DFT results

We ran HSE06 on interstitially incorporated H close to where the SiO<sub>2</sub> film meets the 4H-SiC(11-20) substrate (6.8 Å into the 4H-SiC from interface 1, bonded to 1 C + 1 Si at charge +1, bonded to 4 Si at charge -1) (remark: one site in one model; a metastable level; this method missed its lab check) and found that its transition level above valence band of 4H-SiC (+1/0) is 2.40 eV, its transition level below conduction band of 4H-SiC (+1/0) is 0.73 eV, its transition level above valence band of amorphous SiO2 (+1/0) is 4.78 eV and its transition level below conduction band of amorphous SiO2 (+1/0) is 2.69 eV.